LAK predicts that Li8PbO6 in R-3, rhombohedral has a m_e* of 0.75 m₀.

PBEsol gives In2CdMnCl6 in R3 a m_e* of 1.45 m₀.

PBEsol predicts that Ba3Ti2SnO9 in Pmm2, orthorhombic (under uniaxial strain of +3% in the [010] direction) has a m_e* of 0.79 m₀.

LDA gives cubic perovskite CsCaF3 in Pm-3m, cubic (+3% (001) biaxial strain, out-of-plane dimension fixed) a m_e* of 0.46 m₀.

r²SCAN predicts that Y2InGaO6 in R3 (at 4 GPa) has a m_e* of 0.37 m₀.

PBE gives ZrTi3O8 in P-4m2, tetragonal (-3.6% (110) biaxial strain, out-of-plane dimension fixed) a m_e* of 0.62 m₀.

PBE gives PbCaZr2O6 in P4/mmm, tetragonal a m_e* of 0.66 m₀.

r²SCAN+rVV10 predicts that SnPbSi2O8 in Pmmm, orthorhombic (lattice parameters set to SnGeSi2O8 values) has a m_e* of 0.35 m₀.

GLLB-SC predicts that Sr2ZnN2 in I4/mmm, tetragonal has a m_e* of 0.43 m₀.

r²SCAN+SOC gives LiGaMo2O8 in P-1, triclinic ((010)-plane biaxial strain: -2.4%) a m_e* of 4.82 m₀.

mBJ gives Ga4Al2P3As3 in Cm, monoclinic a m_e* of 0.16 m₀.

PBE gives Si in C2/m, monoclinic (under uniaxial strain of +3.6% in the [100] direction) a m_e* of 0.27 m₀. Experiment gives unstrained Si (phase not stated) an electron mass of 0.19 m_e (smallest effective mass).

mBJ predicts that Zn2TiSnO6 in R3, rhombohedral (lattice parameters set to Cd2TiSnO6 values) has a m_e* of 0.66 m₀.

PBE+D3 gives In2GaAl3N6 in Cm, monoclinic a m_e* of 0.21 m₀.

r²SCAN gives Al5P4As in I-4, tetragonal ((001)-plane biaxial strain: -3%) a m_e* of 0.32 m₀.

SCAN gives Cs4PtPdF12 in R-3m, rhombohedral a m_e* of 7.09 m₀.

PBE predicts that PbB2SnO6 in R-3, rhombohedral has a m_e* of 0.50 m₀.

LDA predicts that yavapaiite-type BaSnP2O8 has a m_e* of 0.63 m₀.

PW91 predicts that CdMgO2 in R-3m, rhombohedral has a m_e* of 0.23 m₀.

PBE gives In3AlO6 in R3, rhombohedral a m_e* of 0.22 m₀.

GLLB-SC predicts that zinc-blende BP in F-43m, cubic has a m_e* of 0.31 m₀. In the lab, BP (F-43m) shows an electron mass of 0.67 m_e (zincblende, 300 K).

PBEsol predicts that GeSi11 in R3, rhombohedral (remark: doubtful: the gap is so narrow that the bands may be inverted) has a m_e* of 0.27 m₀.

PBEsol predicts that Sc3InN4 in Cmmm, orthorhombic ((001)-plane biaxial strain: -2.4%) has a m_e* of 0.27 m₀.

PBEsol gives BaCaSn2O6 in Pm a m_e* of 0.19 m₀.